r2SCAN+rVV10 gives a gain peak (mostly the O-H stretch of hydrogen-bonded OH bonded to two Hf; the higher in wavenumber of 2 such) in the infrared difference spectrum (after less before, reacting groups only, field normal to the surface, 20 cm-1 line width) of the step O-H* + O-Hf(OH)3* → (O)2Hf(OH)2* + H2O (earlier: HfCl4 binds at O-H and loses Cl as HCl, then H2O replaces the grafted group's Cl with OH, releasing HCl (three times)) on hydroxylated monoclinic HfO2(-111), with 2.3 terminal OH and 2.3 bridging OH per nm² (1.3 nm² cell) (remark: such values missed their lab check in r2SCAN+rVV10; the product may have lower forms) a harmonic normal-mode frequency of 3647 cm⁻¹.